hcp Tm (P6$_3$/mmc); revPBE+D3 (remark: 4f moments left out); spin moment per Tm atom: 0.00 μB; vs observed: ordered moment = 7 μB (hexagonal, for Tm, neutron diffraction)